First-principles data

Formula  observed  Theory  Remark  Result
I-42d CuAlTe2(110) on P63/mmc MoSe2(0001)  -  r2SCAN+rVV10  -  interface separation energy 0.218 J/m^2; shortest interatomic distance across the interface 3.57 angstrom; interface dipole -0.121 eV
monoclinic YTaO4(11-1)/tetragonal BaS3(001) junction, lattice match 2  -  r2SCAN+rVV10  -  interface separation energy 0.459 J/m^2; shortest interatomic distance across the interface 2.54 angstrom; interface dipole -0.0949 eV
Pm-3m BaZrO3(110) on R-3 MgTiO3(10-14)  -  r2SCAN+rVV10  -  interface separation energy 1.89 J/m^2; shortest interatomic distance across the interface 1.82 angstrom; interface dipole -0.509 eV
R-3c InF3(01-12) on F-43m GaAs(110)  -  r2SCAN+rVV10  -  interface separation energy 0.813 J/m^2; shortest interatomic distance across the interface 1.90 angstrom; interface dipole 0.280 eV
HfO2(010) [Pbca]/cubic SrO(100) junction  -  r2SCAN+rVV10  -  interface separation energy 1.57 J/m^2; shortest interatomic distance across the interface 2.01 angstrom; interface dipole 3.36 eV
trigonal HfTe2(0001)/cubic Co2FeAl(111) junction  -  r2SCAN+rVV10  -  interface separation energy 1.95 J/m^2; shortest interatomic distance across the interface 2.54 angstrom; V_CPD 0.837 eV
Pm-3m NdZn(111) on P-3m1 Co2AlSi2(0001)  -  r2SCAN+rVV10  -  interface separation energy 2.95 J/m^2; shortest interatomic distance across the interface 2.47 angstrom; V_CPD -1.37 eV
orthorhombic TiSi(110)/monoclinic La2SiO5(10-1) junction  -  r2SCAN+rVV10  this method failed a lab check: work of separation  interface separation energy 1.38 J/m^2
tetragonal AlInAs2(100) [zincblende (110)]/orthorhombic ScAlN2(110) [wurtzite (10-10)] junction, lattice match 4  -  r2SCAN+rVV10  -  interface separation energy 1.50 J/m^2; shortest interatomic distance across the interface 1.86 angstrom; interface dipole 2.17 eV
bilayer Ta2Se  -  r2SCAN+rVV10  this method failed a lab check: work of separation  separation work 0.547 J/m^2
cubic Au(111)/tetragonal Ba2ZrO4(001) junction, lattice match 2  -  r2SCAN+rVV10  this method failed a lab check: work of separation  interface separation energy 0.745 J/m^2
cubic YPtSb(110)/tetragonal CuInSe2(110) junction  -  r2SCAN+rVV10  -  interface separation energy 1.19 J/m^2; shortest interatomic distance across the interface 2.56 angstrom; interface dipole -0.971 eV
Fddd TiSi2(111) on P-4m2 CdZnTe2(100) [zincblende (110)]  -  r2SCAN+rVV10  this method failed a lab check: work of separation  interface separation energy 0.641 J/m^2
Fm-3m Cu(110) on F-43m BP(110)  -  r2SCAN+rVV10  this method failed a lab check: work of separation  interface separation energy 2.35 J/m^2
interface between Cu(001) and ζ-Fe2N-structured Mo2C(110)  Cu on Mo2C: work of adhesion = 2.5 J/m² (1373 K, liquid metal, nonreactive, contact angle)  r2SCAN+rVV10  -  work of interfacial separation per unit area 3.38 J/m^2; metal–substrate work of adhesion Wa (not exceeding 2σ_metal) 3.38 J/m^2; Young's contact angle 47.7 degrees; equilibrium interface separation deq 1.69 angstrom
orthorhombic Pd3Te2(010)/cubic Cu(111) junction, lattice match 2  -  r2SCAN+rVV10  -  interface separation energy 2.19 J/m^2; shortest interatomic distance across the interface 2.44 angstrom; V_CPD -0.0699 eV
hexagonal LaGa2(0001)/cubic CoSi2(111) junction  -  r2SCAN+rVV10  -  interface separation energy 2.65 J/m^2; shortest interatomic distance across the interface 2.84 angstrom; V_CPD -1.86 eV
cubic TiW(110) [bcc (110)]/cubic Ir3Ge7(110) junction  -  r2SCAN+rVV10  -  interface separation energy 3.72 J/m^2; shortest interatomic distance across the interface 2.51 angstrom; V_CPD 0.0934 eV
tetragonal W5Si3(101)/orthorhombic CdP2(010) junction, lattice match 2  -  r2SCAN+rVV10  this method failed a lab check: work of separation  interface separation energy 2.19 J/m^2
rhombohedral YOF(0001)/rhombohedral RbLuS2(0001) junction  -  r2SCAN+rVV10  -  interface separation energy 0.220 J/m^2; shortest interatomic distance across the interface 3.13 angstrom; interface dipole 0.347 eV
P6/mmm YGa2(11-20) on Fddd TiSi2(001)  -  r2SCAN+rVV10  -  interface separation energy 2.63 J/m^2; shortest interatomic distance across the interface 2.48 angstrom; V_CPD 0.572 eV
orthorhombic MgNb2O6(100)/orthorhombic Ta3N5(110) junction  -  r2SCAN+rVV10  -  interface separation energy 1.47 J/m^2; shortest interatomic distance across the interface 2.11 angstrom; interface dipole -1.51 eV
orthorhombic Sr3P4(010)/orthorhombic Cu2ZnSiS4(010) junction  -  r2SCAN+rVV10  -  interface separation energy 0.683 J/m^2; shortest interatomic distance across the interface 2.20 angstrom; interface dipole -0.809 eV
rhombohedral PtCoO2(01-12)/cubic Cu3TaTe4(100) junction, lattice match 2  -  r2SCAN+rVV10  this method failed a lab check: work of separation  interface separation energy 0.745 J/m^2
cubic ZnSe(100)/cubic RuS2(100) junction  -  r2SCAN+rVV10  -  interface separation energy 1.11 J/m^2; shortest interatomic distance across the interface 2.35 angstrom; interface dipole -0.376 eV
I4/mcm Ta5Si3(110) on Fm-3m Cu(110)  -  r2SCAN+rVV10  -  interface separation energy 4.29 J/m^2; shortest interatomic distance across the interface 2.32 angstrom; V_CPD -0.434 eV
P63mc BeO(0001)A on R-3c LaAlO3(10-11), fit 2  -  r2SCAN+rVV10  -  interface separation energy 2.73 J/m^2; shortest interatomic distance across the interface 1.49 angstrom; interface dipole -1.02 eV
rhombohedral CaCN2(11-20)/cubic InP(110) junction  -  r2SCAN+rVV10  -  interface separation energy 0.824 J/m^2; shortest interatomic distance across the interface 2.34 angstrom; interface dipole -1.58 eV
Pm-3n W(110) on Pm-3m Ca3SnO(110)  -  r2SCAN+rVV10  this method failed a lab check: work of separation  interface separation energy 2.36 J/m^2
cubic TmMg(110)/rhombohedral CaCN2(01-12) junction  -  r2SCAN+rVV10  this method failed a lab check: work of separation  interface separation energy 1.12 J/m^2
interface between Sb(0001) and rock salt-structured HfC(001)  -  r2SCAN+rVV10  -  work of interfacial separation per unit area 0.700 J/m^2; metal–substrate work of adhesion Wa (not exceeding 2σ_metal) 0.601 J/m^2; Young's contact angle 0 degrees; equilibrium interface separation deq 2.67 angstrom
hexagonal CdS(11-20)/cubic Sc2O3(100) junction  -  r2SCAN+rVV10  -  interface separation energy 1.03 J/m^2; shortest interatomic distance across the interface 2.10 angstrom; interface dipole 1.61 eV